According to r2SCAN, Ti$_9$PbSi$_2$C$_6$ (space group #164) has a heat of formation of -0.87 eV atom⁻¹. According to r2SCAN+rVV10, the (331) surface of AlN (space group F-43m) (remark: may be polar) has a surface energy γ of 3.50 J/m^2. According to r2SCAN with spin-orbit coupling, self-consistent, WFe3C (space group P4/mmm) has a MCA constant K from self-consistent r2SCAN calculations of -7.22 MJ/m³ and an E$_{MCA}$ per magnetic atom (self-consistent r2SCAN+SOC) of -0.865 meV. According to r2SCAN, BaRhI$_6$ (space group #2) (NSP calculation) has a heat of formation of -0.92 eV atom⁻¹. According to r2SCAN, the (104) surface of LaRh2Ga2 (space group P4/nmm) has a surface energy γ of 1.39 J/m^2. According to r2SCAN, PtSc2ZrO6 (space group C2/m) has a magnetization M of 0.00 μ_B/atom. At the r2SCAN+U+rVV10 level, V$_2$WO$_7$ (space group #194) shows a density ρ of 5.68 g/cc, an energy above the convex hull of competing phases of 206 meV atom⁻¹ and an electronic density of states at the Fermi level N(E$_F$) of 0.20 per eV per atom. When V2WO7 (monoclinic, C2) is measured, the density is 5.41 g/cm³ (directly measured, not X-ray). At the r2SCAN level, Sc$_3$GaN$_4$ (space group #31) shows an average volume per atom of 11.5 A^3/atom.